{"formula": "Ga4Cl7", "sg": "R-3m", "case": "at 4 GPa", "xc": "DFT-r2SCAN", "reciprocal of the direction-averaged inverse hole effective mass [m0]": 2.062}
{"formula": "Hf2PbCaO6", "sg": "P4/mmm", "xc": "DFT-PBEsol", "remark": "doubtful", "reciprocal of the direction-averaged inverse hole effective mass [m0]": 1.808}
{"formula": "VTaLi2O6", "sg": "R3", "case": "uniaxial strain ε = +3% along [0001]", "xc": "DFT-PBE", "reciprocal of the direction-averaged inverse hole effective mass [m0]": 1.893, "energy relative to the unstrained structure [meV atom⁻¹]": 5.032, "uniaxial normal stress (compression negative) [GPa]": 5.368}
{"formula": "Ga3InSe2S2", "sg": "P3m1", "case": "uniaxial strain ∥ [11-20]: +2%, transverse dimensions constant", "xc": "DFT (LDA)", "reciprocal of the direction-averaged inverse hole effective mass [m0]": 0.207}